crystal; space group; theory; mean atomic volume [Å³/atom]
scandium zirconium niobium carbide ScZr8Nb7C16; P-1, no. 2; DFT-PBEsol; 12
Hf3NbFe8 intermetallic; P3m1, no. 156; DFT-r2SCAN; 14
Co2TiIn intermetallic; Fm-3m, no. 225; DFT-r2SCAN; 14
Mn2Fe3Ga3 intermetallic; Cm, no. 8; DFT-r2SCAN; 13
Sb4(AsO4)(PO4)3; Cm, no. 8; vdW-DF-cx; 14
lead magnesium zinc sulfide PbMg23Zn8S32; P-42m, no. 111; r²SCANh; 22
palladium aluminum bismuth antimonide PdAl31Bi16Sb16; C2, no. 5; r²SCAN+rVV10; 30
ZnGa2SiP4; I-42m, no. 121; DFT-r2SCAN; 20
MgTi2O2(PO4)2; P21/c, no. 14; DFT-r2SCAN; 12
Sb3Te4; R-3m, no. 166; r²SCAN+rVV10; 32
Cu2AlBSe4; I-4, no. 82; r²SCAN+rVV10; 19
lithium zinc chloride LiZnCl3; C2/m, no. 12; r²SCAN+rVV10; 23
silver cadmium gallium telluride AgCd2GaTe4; I-42m, no. 121; r²SCAN+rVV10; 32
Mg7Tl5 intermetallic; Cmmm, no. 65; r²SCAN+rVV10; 23
cesium cadmium telluride Cs2CdTe2; Ibam, no. 72; r²SCANh; 46
MgZnSi2As4; I-4; r²SCANh; 22